DFT results

We ran MACE-MPA-0 (machine-learned potential) on N2O3Zr3 (space group Cmc21) (+2.25% (001) biaxial strain) and found that its atomic volume is 15.2 Å^3/atom.
When SiSn3 (space group P-4m2) is calculated with MS2, the atomic volume is 30.8 Å^3/atom.